Computed values

HSE06 at r²SCAN's lattice predicts that the carbon-vacancy pair (C_As–V_As) in aluminium arsenide (AlAs) (Cs-symmetric defect, net charge +2) (remark: the structure may be metastable in r2SCAN) has a mean bond length d_C–Al from the defect C to its 3 nearest Al atoms (64-atom host supercell, 1×1×1 k-mesh) of 1.999 Å.